Simulation summary

tetragonal AuCa2Pt (space group P4/mmm) by BEEF-vdW => DOS within ~0.4 eV of E_F 0.438 states/eV per atom